First-principles data

compound, space group, theory, bulk modulus B_0 [GPa]
CuGeAsSe, Pca21, r2SCAN+rVV10, 73